DFT results

formula	system	functional	remark	core-level C 1s binding-energy shift (relative to C bonded to 3 H and C in gaseous hexyne) [eV]
a-HfO$_2$ with OH coverage of 6.7 nm⁻²	C atom (in a molecule with no bond to the surface; bonded to 3 H and C; one of 2 alike) of intact adsorbed 3-hexyne, surface coverage 0.84 nm⁻²	HSE06 ΔSCF on r2SCAN+rVV10 geometries	not checked against measurements; one small patch, and a learned potential made the glass	-1.11